Simulation summary

Task: estimate the GGA-PBE result for BaPbSn2O6 (space group P4/mmm) (+1% uniaxial strain along [001]).
Answer: E(ε) − E(0) 0.823 meV/atom and uniaxial stress σ (positive in tension) 2.072 GPa

Q: What does GGA-PBE give for Zn2Pb (space group Fd-3m)?
A: The enthalpy of formation is 0.11 eV per atom.